DFT results

- hexagonal Bi (space group No. 194): GGA-PBEsol density 11.57 g/cm³, mean distance to the nearest neighbour 3.468 Å, lattice constant a 3.468 Å, lattice constant c 5.758 Å, shortest distance from Bi to another atom 3.468 Å [experiment: Bi (A7, R-3m): density 9.8 g/cm³ (293 K)]
- Cs3RbF4 (space group Pm-3m): PET-OMAD-S (machine-learned potential) volume 25 Å³ per atom
- B2 CaHg: DFT-LDA density of states within about 0.2 eV of the Fermi level 0.569 states/eV per atom, mean Fermi velocity 7.564 10⁵ m/s, shear modulus (Hill average) 25.66 GPa, Young's modulus (Hill average) 65.69 GPa, elastic constant C11 71.49 GPa, elastic constant C12 38.83 GPa
- rock-salt ScS (space group No. 225): GGA-PBE bulk modulus 101 GPa